{"compound": "hexagonal Cu6PtRh", "space_group": "P-6m2, No. 187", "method": "PET-OMat-S (machine-learned potential)", "modulus of rigidity (Hill average) [GPa]": 51.34, "aggregate Young's modulus Y (VRH) [GPa]": 139.7, "C11 [GPa]": 244.5, "C12 [GPa]": 147.7, "C13 [GPa]": 112.0, "C33 [GPa]": 270.4}
{"compound": "rhombohedral Al2As2In3Sb3", "space_group": "R3m, No. 160", "method": "PET-OMAD-S (machine-learned potential)", "modulus of rigidity (Hill average) [GPa]": 23.16, "aggregate Young's modulus Y (VRH) [GPa]": 59.70, "polycrystalline Poisson's ratio ν (Hill average)": 0.289, "empirically estimated Vickers hardness [GPa]": 3.497, "polycrystalline P-wave velocity [km s⁻¹]": 3.906, "transverse wave speed cT in a polycrystalline solid [km s⁻¹]": 2.129}
{"compound": "orthorhombic Pb5SSe4", "space_group": "Immm, No. 71", "method": "SevenNet-0 (machine-learned potential)", "modulus of rigidity (Hill average) [GPa]": 19.35, "aggregate Young's modulus Y (VRH) [GPa]": 50.49, "polycrystalline Poisson's ratio ν (Hill average)": 0.304, "polycrystalline P-wave velocity [km s⁻¹]": 2.972, "transverse wave speed cT in a polycrystalline solid [km s⁻¹]": 1.576, "ΘD (elastic) [K]": 169.7}
{"compound": "monoclinic IrMnZn4", "space_group": "C2/m, No. 12", "method": "PET-OMat-S (machine-learned potential)", "modulus of rigidity (Hill average) [GPa]": 62.24, "aggregate Young's modulus Y (VRH) [GPa]": 160.9, "polycrystalline Poisson's ratio ν (Hill average)": 0.292, "polycrystalline P-wave velocity [km s⁻¹]": 4.611, "transverse wave speed cT in a polycrystalline solid [km s⁻¹]": 2.497, "ΘD (elastic) [K]": 343.4}